First-principles data

- InVO₂ (R-3m, rhombohedral), under +4.5% shear between [0001] and [1-100]: PBEsol+SOC density of states N(E) averaged over approximately E_F ± 0.2 eV 0.820 states/eV per atom, max. atomic spin moment m_s 1.597 μB, largest absolute orbital contribution to an atom's magnetic moment 0.048 μB
- Zr₂TiAu (P4/mmm, tetragonal), (100) in-plane biaxial strain of -0.8%: DFT (PBEsol) density of states N(E) averaged over approximately E_F ± 0.2 eV 0.864 states/eV per atom, mean magnitude of the group velocity on the Fermi surface 2.628 10⁵ m/s, E_strained − E_unstrained 1.422 meV atom⁻¹, half-trace of the in-plane stress tensor (compression negative) -1.474 GPa
- CuAg (P-3m1, trigonal): DFT (PBEsol) density of states N(E) averaged over approximately E_F ± 0.2 eV 0.301 states/eV per atom, Voigt–Reuss–Hill shear modulus 40.49 GPa, VRH-averaged elastic modulus E 110.4 GPa, elastic modulus C11 196.9 GPa, elastic modulus C12 120.5 GPa, elastic modulus C13 90.15 GPa
- La₃YO (Pm-3m, cubic): WC (remark: doubtful) density of states N(E) averaged over approximately E_F ± 0.2 eV 0.837 states/eV per atom
- NiCoSe₂ (R-3m, rhombohedral): DFT (PBEsol) density of states N(E) averaged over approximately E_F ± 0.2 eV 0.868 states/eV per atom, mean magnitude of the group velocity on the Fermi surface 2.004 10⁵ m/s, spin polarization near E_F -57.48 %, Voigt–Reuss–Hill shear modulus 26.56 GPa, VRH-averaged elastic modulus E 72.87 GPa, elastic modulus C11 101.4 GPa
- Ca₂MgPd₂ (Immm, orthorhombic), (001) in-plane biaxial strain of +1.6%: DFT-LDA density of states N(E) averaged over approximately E_F ± 0.2 eV 0.412 states/eV per atom, E_strained − E_unstrained 4.749 meV atom⁻¹, half-trace of the in-plane stress tensor (compression negative) 2.144 GPa
- Pb₅C₂Ge₂Sn (R3m, rhombohedral): DFT-LDA density of states N(E) averaged over approximately E_F ± 0.2 eV 0.417 states/eV per atom
- RuPt2 (P-3m1): HSE06 hybrid DFT density of states N(E) averaged over approximately E_F ± 0.2 eV 0.912 states/eV per atom, mean magnitude of the group velocity on the Fermi surface 5.706 10⁵ m/s
- ordered Hf₀.₅Ti₀.₅Au (P4mm, tetragonal), at p = 2.5 GPa: DFT (PBEsol) density of states N(E) averaged over approximately E_F ± 0.2 eV 0.507 states/eV per atom, mean magnitude of the group velocity on the Fermi surface 4.429 10⁵ m/s
- In₂Al₂As₃N (Amm2, orthorhombic): r2SCAN meta-GGA density of states N(E) averaged over approximately E_F ± 0.2 eV 0.100 states/eV per atom
- hafnium monosilicide (Fm-3m, cubic): DFT (PBEsol) density of states N(E) averaged over approximately E_F ± 0.2 eV 0.277 states/eV per atom, mean magnitude of the group velocity on the Fermi surface 4.410 10⁵ m/s, Voigt–Reuss–Hill shear modulus 46.80 GPa, VRH-averaged elastic modulus E 125.1 GPa, total-energy difference E − E_Pnma 296.4 meV atom⁻¹, Voigt-Reuss-Hill Poisson ratio ν_VRH 0.337
- Zr2Ir3In2 (R-3m): mBEEF density of states N(E) averaged over approximately E_F ± 0.2 eV 0.287 states/eV per atom